Relaxed structures from a DFT study of the aqueous cleavage of the Si-O bond of Si(OSiH3)F2-OSiH3 (a cluster model of SiO2) by H2F3⁻; 3 further explicit waters

They can include metastable forms and fragments. Learned potentials proposed many of the starting structures.

An intermediate (5 F, 14 H, 5 O and 3 Si atoms, charge -1, singlet), relaxed in B3LYP-D4 in a continuum of water:
27
pbc="F F F"
F -0.397 -0.127 2.469
Si 0.441 0.643 1.203
F -0.561 2.026 1.409
O 1.36 -0.811 0.894
Si 1.929 -1.969 1.905
O -0.928 -0.036 0.069
Si -2.041 -1.238 0.457
F 1.587 1.289 2.248
F 1.111 1.364 -0.159
F 0.844 0.187 -3.314
O -1.348 1.233 -2.056
O -0.979 3.614 -0.777
O 1.557 -1.436 -1.684
H 2.937 -2.757 1.151
H 2.579 -1.389 3.107
H 0.864 -2.9 2.358
H -1.327 -2.438 0.929
H -2.748 -1.524 -0.812
H -3.007 -0.759 1.468
H -0.572 1.01 -2.614
H -1.092 0.492 -0.824
H -1.222 2.168 -1.754
H 1.459 -1.159 -0.726
H 1.138 -0.496 -2.604
H -0.823 3.13 0.064
H 1.028 -2.244 -1.778
H -1.788 4.127 -0.628

An intermediate (5 F, 14 H, 5 O and 3 Si atoms, charge -1, singlet), relaxed in B3LYP-D4 in a continuum of water:
27
pbc="F F F"
F -0.17 2.627 -1.018
Si -0.033 1.389 0.146
F -1.356 2.039 0.972
O 1.215 0.638 -0.881
Si 1.89 1.308 -2.241
O 0.075 0.055 1.271
Si 1.199 -0.202 2.443
F -3.709 -0.148 0.289
F 1.09 2.301 1.024
F 1.832 -1.67 -0.547
O -2.2 -1.214 1.817
O -1.302 0.407 -0.873
O -0.741 -2.109 -1.377
H 2.517 2.62 -1.962
H 2.949 0.358 -2.664
H 0.914 1.438 -3.348
H 1.018 0.722 3.593
H 2.589 -0.069 1.945
H 1 -1.589 2.935
H 0.204 -2.164 -1.124
H -2.214 0.387 -0.506
H -2.083 -2.152 1.599
H -3.106 -0.645 0.968
H -1.071 -0.55 -1.097
H -1.327 -0.77 1.6
H 1.583 -0.681 -0.642
H -0.764 -2.326 -2.322

An intermediate (5 F, 14 H, 5 O and 3 Si atoms, charge -1, singlet), relaxed in B3LYP-D4 in a continuum of water:
27
pbc="F F F"
F -1.326 2.792 0.08
Si -1.476 1.103 -0.051
F -3.056 1.215 -0.606
O 0.334 1.089 0.563
Si 1.324 2.453 0.699
O -1.402 -0.633 -0.137
Si -2.176 -1.747 0.794
F -1.978 1.024 1.57
F -0.86 1.211 -1.641
F 1.91 -2.721 -0.017
O 0.484 -1.781 -1.644
O 1.456 0.452 -2.795
O 1.301 -0.896 1.83
H 2.655 1.91 1.055
H 1.389 3.142 -0.603
H 0.853 3.353 1.771
H -2 -3.06 0.124
H -1.594 -1.846 2.157
H -3.628 -1.464 0.916
H -0.244 -1.327 -1.129
H 1.548 -1.627 1.212
H 0.957 -1.041 -2.112
H 1.264 -2.295 -0.788
H 0.692 0.91 -2.383
H 2.241 0.827 -2.366
H 0.666 -1.284 2.453
H 0.666 0.241 1.047
